Computed values

Task: estimate the DFT (r2SCAN) result for an O atom (neighbours Ga at 1.82 Å (which has 4 O), Ga at 1.89 Å (4 O), Ga at 1.91 Å (4 O); 2.5 Å from the defect) at an O vacancy (charge +2; the missing O was bonded to 2 Ga and 2 Zn; nearest metals Zn at 2.1 Å, Ga at 2.2 Å, Ga at 2.5 Å, Zn at 2.6 Å and Zn at 3.1 Å) in amorphous Ga-Zn oxide (Ga:Zn = 1:2) (remark: not checked against measurements; a learned potential made the glass; includes a lasting rearrangement of the glass; without the cell's charged background, about 0.2 eV higher per unit of positive charge; with the core hole its sign may differ).
Answer: ΔEB(O 1s, initial state) with respect to the pristine-film O average 0.77 eV and initial-state chemical shift of the O 1s XPS binding energy from the same atom's defect-free value 0.63 eV